Task: estimate the MACE-MPA-0 (machine-learned potential) result for the α-OsP₄ (010) surface (9.3 Å thick film).
Answer: surface energy 1.42 J/m2

Task: estimate the HSE06 result for the (100) surface of HfTa2Ge2 [P4/mbm] (13.9 Å film) (remark: doubtful: it includes the strain energy of another functional's geometry).
Answer: surface energy 2.45 J/m2

Task: estimate the PBEsol result for the Nb₄Rh (101̄1) surface [R3̄m, No. 166] (11.4 Å thick film).
Answer: surface energy 2.88 J/m2

Task: estimate the r2SCAN result for the Ni₃Sn₂ (101̄1) surface [R3̄m, No. 166] (17.6 Å thick film).
Answer: surface energy 1.20 J/m2

Q: What does HSE06 give for the Mg₄PdAu₂ (0001) surface [R3̄m, No. 166] (7.3 Å thick film) (remark: doubtful: it includes the strain energy of another functional's geometry)?
A: The surface energy is 0.82 J/m2.

Q: What does r2SCAN+SOC give for the ZrTaAlC (101̄0) surface [P6₃mc, No. 186] (13.7 Å thick film) (remark: doubtful: it includes the strain energy of another functional's geometry)?
A: The surface energy is 2.75 J/m2.

Q: What does HSE06 give for the Nb₈V₂Mo (110) surface [C2/m, No. 12] (8.7 Å thick film) (remark: doubtful: it includes the strain energy of another functional's geometry)?
A: The surface energy is 2.59 J/m2.

Q: What does MACE-MPA-0 (machine-learned potential) give for the Ba₃Ag₂Sn₂ (010) surface [C2/m, No. 12] (9.9 Å thick film)?
A: The surface energy is 0.50 J/m2.

Task: estimate the AM05 result for the Ga₄NPAs₂ (100) surface [I4̄2m, No. 121] (5.3 Å thick film) (remark: doubtful: it includes the strain energy of another functional's geometry).
Answer: surface energy 0.93 J/m2

Task: estimate the SevenNet-l3i5 (machine-learned potential) result for the Ni₇Cu₂ (112̄0) surface [P3̄1m, No. 162] (8.5 Å thick film).
Answer: surface energy 2.07 J/m2

Q: What does SevenNet-0 (machine-learned potential) give for the Ti₅Fe₄Ga (101) surface [P4/mmm, No. 123] (8.6 Å thick film)?
A: The surface energy is 2.17 J/m2.

Q: What does r2SCAN give for the Mn₂Ni₄Zn₃ (001) surface [C2/m, No. 12] (22.1 Å thick film) (remark: doubtful: it includes the strain energy of another functional's geometry)?
A: The surface energy is 1.72 J/m2.

Q: What does PBEsol give for the MgY₂Se₃ (001) surface [I4/mmm, No. 139] (8.6 Å thick film)?
A: The surface energy is 0.87 J/m2.

Q: What does HSE06 give for the Sc₄Ru₂PdGa (112̄0) surface [R3̄m, No. 166] (6.8 Å thick film) (remark: doubtful: it includes the strain energy of another functional's geometry)?
A: The surface energy is 1.67 J/m2.

Task: estimate the SCAN+rVV10 result for the (100) surface of Mg2Pd2In3 [C2/m] (9.1 Å film) (remark: doubtful: it includes the strain energy of another functional's geometry).
Answer: surface energy 1.05 J/m2

Task: estimate the vdW-DF result for the (010) surface of La2ZnPtO6 [P21/c] (5.7 Å film) (remark: doubtful: it includes the strain energy of another functional's geometry).
Answer: surface energy 1.36 J/m2

Task: estimate the r2SCAN result for the LaLuO₃ (112̄0) surface [P3m1, No. 156] (5.6 Å thick film).
Answer: surface energy 1.32 J/m2

Task: estimate the r2SCAN result for the (001) surface of V2TiO5 [Cmcm] (4.9 Å film).
Answer: surface energy 1.29 J/m2

Task: estimate the PBEsol result for the Ti₁₃Ni₂ (110) surface [P1̄, No. 2] (8.3 Å thick film).
Answer: surface energy 2.21 J/m2

Task: estimate the r2SCAN result for the (110) surface of ZrCuGa [F-43m] (6.3 Å film).
Answer: surface energy 2.07 J/m2

Task: estimate the PBEsol result for the (010) surface of TiAlNb2C4 [C2/m] (6.2 Å film).
Answer: surface energy 3.38 J/m2

Task: estimate the MS0 result for the V₂GaC (112̄0) surface [R3̄m, No. 166] (8.7 Å thick film) (remark: doubtful: it includes the strain energy of another functional's geometry).
Answer: surface energy 2.56 J/m2

Task: estimate the r2SCAN result for the Ru₃CuAl₆ (010) surface [Amm2, No. 38] (4.3 Å thick film).
Answer: surface energy 1.81 J/m2

Task: estimate the r2SCAN result for the RuCo₂Ni₃Al₆ (100) surface [P2/m, No. 10] (18.1 Å thick film) (remark: doubtful).
Answer: surface energy 2.14 J/m2

Q: What does r2SCAN give for the (001) surface of Sc2CrC2 [C2/m] (5.5 Å film)?
A: The surface energy is 1.90 J/m2.

Q: What does PBEsol give for the V₄Au₂CN (101̄0) surface [P3̄m1, No. 164] (10.1 Å thick film)?
A: The surface energy is 2.73 J/m2.

Task: estimate the MS-PBEl result for the (001) surface of Sr2Au [Pnnm] (6.7 Å film) (remark: doubtful: it includes the strain energy of another functional's geometry).
Answer: surface energy 0.50 J/m2

Task: estimate the r2SCAN+rVV10 result for the (11-20) surface of PdNi2InSb [P3m1] (4.2 Å film).
Answer: surface energy 1.33 J/m2

Q: What does SevenNet-l3i5 (machine-learned potential) give for the (100) surface of ZrNiGe [Pnma] (6.5 Å film)?
A: The surface energy is 1.68 J/m2.

Task: estimate the PET-OMat-S (machine-learned potential) result for the Fe₇GaAl₄ (101̄0) surface [P3̄m1, No. 164] (10.5 Å thick film).
Answer: surface energy 2.10 J/m2

Task: estimate the EAM (force field) result for the Pt₅Al (100) surface [C2/m, No. 12] (11.5 Å thick film).
Answer: surface energy 2.41 J/m2

Q: What does r2SCAN give for the MoRu₄Co (112̄0) surface [P6̄m2, No. 187] (6.7 Å thick film)?
A: The surface energy is 2.95 J/m2.